Calculated properties

Task: estimate the SCAN+rVV10 result for a Zr atom occupying an Y lattice site (ZrY) in monoclinic Mg5La2Y (C2/m, monoclinic) (sublattice concentration 1/4) (remark: doubtful: it includes the strain energy of another functional's geometry).
Answer: substitution energy 0.71 eV